DFT results

At the PBEsol level, Ti4Co7Ge6 (Im-3m) (+2.25% [110]/[001] shear strain) (remark: doubtful) shows an average DOS within approximately ±0.4 eV of the Fermi level of 0.627 states/eV per atom.

According to PW91, W2TiVO8 (Pmmm) (remark: doubtful) has an average DOS within approximately ±0.4 eV of the Fermi level of 0.610 states/eV per atom.

According to PBEsol, ZrCo6Ge6 (P6/mmm) (-1.6% isotropic strain within the (11-20) plane) has an average DOS within approximately ±0.4 eV of the Fermi level of 0.665 states/eV per atom.

According to vdW-DF-C09, W3VS4Te4 (Pm) has an average DOS within approximately ±0.4 eV of the Fermi level of 0.377 states/eV per atom.

At the LDA level, Li8VO6 (R-3) (remark: doubtful) shows an average DOS within approximately ±0.4 eV of the Fermi level of 0.241 states/eV per atom and a spin polarization around the Fermi energy of 99.10 %.

According to PBEsol, TiMoCN (Cm) has an average DOS within approximately ±0.4 eV of the Fermi level of 0.390 states/eV per atom.

According to LDA, CaIn (I4/mmm) has an average DOS within approximately ±0.4 eV of the Fermi level of 0.434 states/eV per atom.

According to r2SCAN, HfNb4VN6 (P3m1) has an average DOS within approximately ±0.4 eV of the Fermi level of 0.517 states/eV per atom.

At the RPBE level, SnGeSi (Pmm2) (+0.75% uniaxial strain along [001]) shows an average DOS within approximately ±0.4 eV of the Fermi level of 0.093 states/eV per atom.

At the r2SCAN level, AuAlSb4O12 (P2/m) (+1.6% biaxial strain in the (010) plane) (remark: doubtful) shows an average DOS within approximately ±0.4 eV of the Fermi level of 0.089 states/eV per atom.

At the LAK level, rock-salt HfN (Fm-3m) shows an average DOS within approximately ±0.4 eV of the Fermi level of 0.291 states/eV per atom.

According to PBEsol, TaNb7C8 (Fmm2) has an average DOS within approximately ±0.4 eV of the Fermi level of 0.742 states/eV per atom.

At the PBE level, Al8BSi5 (R-3m) shows an average DOS within approximately ±0.4 eV of the Fermi level of 0.293 states/eV per atom.

At the optB88-vdW level, Ir11Ni (P-6m2) (at p = 6 GPa) shows an average DOS within approximately ±0.4 eV of the Fermi level of 1.294 states/eV per atom.

According to PBE, NbW3S2Se6 (Cm) (remark: doubtful: the average over energy may be far from the value at the Fermi level itself, and can even change the other way) has an average DOS within approximately ±0.4 eV of the Fermi level of 0.269 states/eV per atom.

At the PBE level, HfWO4 (Pmn2_1) shows an average DOS within approximately ±0.4 eV of the Fermi level of 0.355 states/eV per atom.

According to PBEsol, Zr2Ni2ZnGe (Amm2) has an average DOS within approximately ±0.4 eV of the Fermi level of 1.024 states/eV per atom and a largest atomic spin magnetic moment of 0.000 μ_B.

At the PBE level, Nb7WCN5 (Amm2) shows an average DOS within approximately ±0.4 eV of the Fermi level of 0.420 states/eV per atom.

At the r2SCAN level, FeZn13 (C2/m) (biaxially strained by +1.6% in the (001) plane, cell otherwise fixed) shows an average DOS within approximately ±0.4 eV of the Fermi level of 0.269 states/eV per atom.

According to optB88-vdW, W2MoVS8 (Pmm2) (biaxially strained by -3% in the (010) plane, cell otherwise fixed) has an average DOS within approximately ±0.4 eV of the Fermi level of 0.245 states/eV per atom.

According to r2SCAN, Cu12AlZnBi2 (P-6m2) (uniaxial strain ∥ [11-20]: -1.6%) has an average DOS within approximately ±0.4 eV of the Fermi level of 0.301 states/eV per atom.

At the rev-vdW-DF2 level, Ge3Bi2Te6 (R3m) shows an average DOS within approximately ±0.4 eV of the Fermi level of 0.251 states/eV per atom.

At the RPBE level, HfZrTi2Ir4Si4 (Pm) (+4.5% [100]/[010] shear strain) shows an average DOS within approximately ±0.4 eV of the Fermi level of 0.602 states/eV per atom.

According to PBE, InWO3 (Pm-3m) (initial space group R3c) (remark: doubtful) has an average DOS within approximately ±0.4 eV of the Fermi level of 0.260 states/eV per atom.

At the AM05 level, W2GeSiO8 (I-4) shows an average DOS within approximately ±0.4 eV of the Fermi level of 0.410 states/eV per atom.

At the r2SCAN level, Ru3Cu2NiAl6 (Cmmm) (-1.2% uniaxial strain along [010]) shows an average DOS within approximately ±0.4 eV of the Fermi level of 0.269 states/eV per atom, an elastic strain energy of 1.798 meV/atom and a uniaxial stress (tension positive) of -3.644 GPa.

At the PBEsol level, In5AlN2Sb4 (P3m1) shows an average DOS within approximately ±0.4 eV of the Fermi level of 0.185 states/eV per atom.

According to PBE, Sr2FeOsO6 (I4/mmm) (remark: doubtful: the run may have ended in a false, metastable or unconverged electronic or spin state) has an average DOS within approximately ±0.4 eV of the Fermi level of 0.773 states/eV per atom, a spin polarization around the Fermi energy of 34.31 % and a largest atomic spin magnetic moment of 1.172 μ_B.

At the SCAN level, WSiO4 (Pnc2) shows an average DOS within approximately ±0.4 eV of the Fermi level of 0.319 states/eV per atom.

At the PBE level, Cd3S2Te (C2/m) (+1.5% shear strain between [010] and [100]) shows an average DOS within approximately ±0.4 eV of the Fermi level of 0.140 states/eV per atom.

At the PBEsol level, MoPt2Si3 (Pmc2_1) (uniaxial strain ∥ [001]: -1%) shows an average DOS within approximately ±0.4 eV of the Fermi level of 0.205 states/eV per atom, an elastic strain energy of 1.558 meV/atom and a uniaxial stress (tension positive) of -3.307 GPa.

According to WC, Cd6S3Se2Te (P4/mmm) (at p = 2 GPa) (remark: doubtful) has an average DOS within approximately ±0.4 eV of the Fermi level of 0.165 states/eV per atom.